DFT results

HSE06 on r2SCAN geometries predicts that a Ga atom (bonded to 4 O; 2.82 Å from the defect) at an O vacancy holding one H (charge +1; as H on metal; the missing O was bonded to 1 In, 1 Ga and 1 Zn; nearest metals Zn at 1.8 Å, In at 2.0 Å, Ga at 2.8 Å, Zn at 3.0 Å and Zn at 3.3 Å) in InGaZnO₄ in a low-density amorphous state at 5.24 g/cm³ (remark: such values missed their lab check; a learned potential made the glass; the structure isn't a minimum in HSE06) has a ⁷¹Ga quadrupole coupling C_Q (eQV_zz/h) of 30.7 MHz.